compound & system & theory & remark & enthalpy at 298 K relative to the separated reactants [kJ/mol] \\
\hline
the reactant complex of the gas-phase reaction SiCl3(CH2CH2CH3) + HOSiH2OSiH2OH → SiCl2(CH2CH2CH3)(OSiH2OSiH2OH) + HCl & singlet; path: proton relay through the neighboring OH; second reactant: a molecular model of a pair of neighbouring silanols; surface modeled: silica & r²SCAN-D4//ωB97X-D3(BJ) & not checked against measurements & -24.5 \\
the reactant complex of the gas-phase reaction Al(CH3CH(CH3)O)(CH3)2 + Si(OCH3)(OSiH3)3 → Al(OSi(OSiH3)3)(CH3)2 + CH3CH(CH3)OCH3 & singlet; second reactant: a molecular model of a methoxy group; surface modeled: silica & r²SCAN-D4//ωB97X-D3(BJ) & not checked against measurements & -97.0 \\
the reactant complex of the gas-phase abstraction Pt(acac)2 + H → Pt(CH3C(O)CHC(CH2)O)(acac) + H2 & doublet; acac: acetylacetonate & r²SCAN-D4//ωB97X-D3(BJ) & not checked against measurements & -69.3 \\
pre-reaction adduct for gas-phase formation of HfI₃ and SiI(OSiH₃)₃ from HfI₄ and Si(OSiH₃)₃ & doublet; second reactant: a molecular model of an E′ centre, which is a threefold Si with an unpaired electron; surface modeled: silica & ωB97M-V//ωB97X-D3(BJ) & not checked against measurements; strong spin-orbit coupling is left out & -72.7 \\
product complex for RuO₄ + Si(NH₂)₃ → RuO₃ + Si(O)(NH₂)₃ in the gas phase & doublet; second reactant: a molecular model of a K centre, which is a threefold Si with an unpaired electron; surface modeled: silicon nitride & PBE0-D3(BJ)//ωB97X-D3(BJ) & not checked against measurements & -378.5 \\
product-side complex on the gas-phase ligand-exchange pathway from TiF₄ + Zn(C₂H₅)₂ to Ti(C₂H₅)F₃ + Zn(C₂H₅)F & in the singlet electronic state & r²SCAN-D4//ωB97X-D3(BJ) & not checked against measurements & -28.3 \\
reactant complex of the gas-phase protolysis Ir(MeCp)(cod) + HCl → Ir(cod)Cl + MeCpH & singlet; MeCpH: 1-methylcyclopentadiene, cod: 1,5-cyclooctadiene & PBE0-D3(BJ)//ωB97X-D3(BJ) & not checked against measurements & -34.2 \\
product complex of the gas-phase ligand exchange Nb((CH3)3CN)(N(CH3)2)3 + AlH3 → NbH((CH3)3CN)(N(CH3)2)2 + AlH2(N(CH3)2) & in the singlet electronic state & ωB97M-V//ωB97X-D3(BJ) & not checked against measurements & -197.3 \\
intermediate in the gas-phase exchange of ligands between WOF₄ and Al(CH₃)₃ to give WO(CH₃)F₃ and Al(CH₃)₂F & on the singlet surface, new bonds made with the old ones still present & r²SCAN-D4//ωB97X-D3(BJ) (ωB97X-V for some structures) & not checked against measurements & -73.9 \\
reactant complex of the gas-phase reaction HfCpCl3 + Si(OH)2(OSiH3)2 → Hf(OSi(OH)(OSiH3)2)CpCl2 + HCl & singlet; second reactant: a molecular model of a geminal silanol; surface modeled: silica & PW6B95-D3(BJ)//ωB97X-D3(BJ) & not checked against measurements & -69.0 \\
gas-phase adduct of RhCl(PF₃)₂ with SiH₂Cl₂ preceding the silylation step that forms Rh(SiHCl₂)(PF₃)₂ and HCl & in the singlet electronic state & ωB97M-V//ωB97X-D3(BJ) & not checked against measurements & -82.9 \\
reactant complex of the gas-phase abstraction Ir(MeCp)(cod) + H → Ir(cyclo[CH2CH2CHCHCH2CHCHCH])(MeCp) + H2 & doublet; cod: 1,5-cyclooctadiene & ωB97M-V//ωB97X-D3(BJ) & not checked against measurements & 0.7 \\
product complex of the gas-phase ligand exchange Rh(C2H4)2(acac) + AlH3 → RhH(C2H4)2 + AlH2(acac) & singlet; acac: acetylacetonate & r²SCAN-D4//ωB97X-D3(BJ) & not checked against measurements & -261.8 \\
the reactant complex of the gas-phase abstraction Ru(PhEt)(chd) + CH3 → Ru(cyclo[C(CHCH3)CHCHCHCHCH])(chd) + CH4 & doublet; PhEt: ethylbenzene, chd: 1,3-cyclohexadiene & PW6B95-D3(BJ)//ωB97X-D3(BJ) & not checked against measurements & -5.3 \\
the reactant complex of the gas-phase abstraction NbBr5 + CH3 → NbBr4 + CH3Br & doublet & r²SCAN-D4//ωB97X-D3(BJ) & not checked against measurements & -18.5 \\
reactant complex of the gas-phase reaction Si(CH3)2(N(CH3)2)2 + HOSiH2OSiH2OH → Si(CH3)2(N(CH3)2)(OSiH2OSiH2OH) + HN(CH3)2 & singlet; path: proton relay through the neighboring OH; second reactant: a molecular model of a pair of neighbouring silanols; surface modeled: silica & ωB97M-V//ωB97X-D3(BJ) & not checked against measurements & -61.1 \\